{"compound": "YAuSi", "space_group": "P-6m2", "system": "neutral Au vacancy, 36-atom cell", "method": "hybrid DFT (HSE06)", "DOS within ~0.4 eV of E_F [states/eV per atom]": 0.456}
{"compound": "tetragonal SnV2", "space_group": "No. 139", "system": "(101)-oriented surface, d_slab = 6.1 Å", "method": "DFT (PBEsol)", "DOS within ~0.2 eV of E_F [states/eV per atom]": 1.113}
{"compound": "rhombohedral AlAu4Mg2Sr", "space_group": "No. 166", "method": "MACE-MPA-0 (machine-learned potential)", "C44 [GPa]": 21.94, "ν_H": 0.328, "longitudinal wave velocity of the polycrystalline aggregate [km/s]": 2.940, "aggregate shear-wave velocity V_S [km/s]": 1.486, "θ_D^el [K]": 179.0}
{"compound": "monoclinic Al5Co2Rh2Ru", "space_group": "No. 8", "system": "Ge-for-Al substitution (next to 6 Al, 3 Co, 4 Rh and 1 Ru), substituted fraction x = 1/15", "method": "DFT (PBEsol)", "remark": "doubtful: it relaxed to a cell whose proportions differ from the given one's by over 8%", "DOS within ~0.4 eV of E_F [states/eV per atom]": 0.286}
{"compound": "monoclinic MgSb4Sr4Zn", "space_group": "No. 8", "method": "DFT (PBEsol)", "remark": "doubtful", "average high-frequency dielectric constant": 11.61, "n_avg (long-wavelength limit, mean over directions)": 3.407}
{"compound": "monoclinic Al3Ir14Pt", "space_group": "No. 6", "system": "near pair", "method": "hybrid DFT (HSE06)", "remark": "doubtful: it includes the strain energy of another functional's geometry", "binding energy E_b of the defect pair (negative for attraction) [eV]": 0.114}
{"compound": "monoclinic Hf3SSe9Zr2", "space_group": "No. 8", "system": "two-dimensional (2D) nanosheet, 2 monolayers", "method": "HSE06+D3", "calculated direct band gap [eV]": 1.240}
{"compound": "FeSi-type AlPt", "method": "MS-PBEl", "DOS within ~0.4 eV of E_F [states/eV per atom]": 0.194}
{"compound": "triclinic AgAu5In4Sb4", "space_group": "No. 2", "method": "DFT (r2SCAN)", "ΔE_f [eV per atom]": -0.15}
{"compound": "Pd13Ni2", "space_group": "P-1", "system": "(100) surface, 9.3 Å film", "method": "DFT (r2SCAN)", "E_vac − E_F [eV]": 4.81}
{"compound": "orthorhombic ordered Si0.5Ge0.25Sn0.25", "space_group": "No. 25", "system": "As-for-Sn substitution (next to 2 Ge and 2 Sn), substituted fraction x = 1/8", "method": "optPBE-vdW", "remark": "doubtful: it includes the strain energy of another functional's geometry", "substitution energy [eV]": 0.02}
{"compound": "LaCoPdP2", "system": "(110) film, about 8 Å thick ({100} on the underlying tetragonal axes), with Ru for the outermost Co", "method": "DFT-LDA", "DOS within ~0.2 eV of E_F [states/eV per atom]": 0.691}
{"compound": "orthorhombic CdTe3Zn2", "space_group": "No. 20", "system": "Hg-for-Zn substitution (site 2 of 2), substituted fraction x = 1/8", "method": "hybrid DFT (HSE06)", "calculated maximum bandgap in the neighbourhood of the Fermi energy [eV]": 1.661, "calculated HOMO-LUMO energy gap ΔE_HL [eV]": 1.661}
{"compound": "β′-Mg9Si5", "system": "Ge-for-Si substitution (site 2 of 3), substituted fraction x = 1/10", "method": "DFT (r2SCAN)", "substitution energy [eV]": -0.35}
{"compound": "LuHOSe", "space_group": "P21/m", "system": "(010) surface, 5.8 Å film", "method": "DFT (PBEsol)", "γ_surf [J/m^2]": 0.76}
{"compound": "tetragonal Ga4GeSb2Te", "space_group": "No. 121", "system": "In-for-Ga substitution, substituted fraction x = 1/16", "method": "hybrid DFT (HSE06)", "remark": "doubtful: it includes the strain energy of another functional's geometry", "substitution energy [eV]": 0.17}
{"compound": "tetragonal MoNiP2Sr", "space_group": "No. 119", "system": "(100)-oriented surface, d_slab = 3.9 Å", "method": "PBEsol+SOC", "remark": "doubtful: differences from other cells or methods may come from unequal k-meshes, smearings or other settings", "maximum atom-resolved spin moment [Bohr magnetons]": 1.191}
{"compound": "tetragonal CuMg4O5", "space_group": "No. 139", "method": "DFT (PBEsol)", "total magnetic moment per atom [Bohr magnetons per atom]": 0.08}
{"compound": "cubic Al2O6PbSr", "space_group": "No. 225", "method": "rSCAN", "remark": "doubtful: the cell and its end members may not have kept one structure", "ΔE_mix vs. Pm-3m SrAlO3 and Pm-3m PbAlO3 [meV/atom]": -6.291}
{"compound": "cubic AuCu4Zr", "space_group": "No. 216", "system": "neutral vacant Cu site, supercell of 24 atoms", "method": "DFT (r2SCAN)", "DOS within ~0.4 eV of E_F [states/eV per atom]": 0.415}
{"compound": "monoclinic AlAs2In5P4", "space_group": "No. 6", "system": "neutral antisite P on the As sublattice (next to 2 Al and 2 In), 24-atom host supercell, chemical potentials taken from the elemental phases", "method": "SCAN", "remark": "doubtful: it includes the strain energy of another functional's geometry", "energy of formation [eV]": -0.07}
{"compound": "W2MoVS8", "space_group": "Imm2", "method": "r²SCAN-L", "remark": "doubtful", "DOS within ~0.4 eV of E_F [states/eV per atom]": 0.276}
{"compound": "Hf5In2", "system": "(100)-oriented film, thickness ≈ 13 Å, indexed as {211} in the underlying cubic cell, Sc substituted for the outermost Hf", "method": "DFT (r2SCAN)", "E_vac − E_F [eV]": 3.31}
{"compound": "SrAgCu2Sb2", "space_group": "P-3m1", "system": "(10-10) surface, 7.6 Å film", "method": "HISS", "DOS within ~0.2 eV of E_F [states/eV per atom]": 0.310}